First-principles data

At the PBE level, Si5GeP8 (Pm) (-1.5% biaxial strain in the (010) plane) shows a lattice parameter along the a axis of 9.463 Å, a lattice constant b of 3.623 Å, a unit cell dimension c of 9.486 Å, a crystallographic density D_x of 2.710 g/cm³, a mean distance to the closest neighbouring atom of 2.238 Å and a shortest bond length from Ge to its first coordination sphere of 2.323 Å.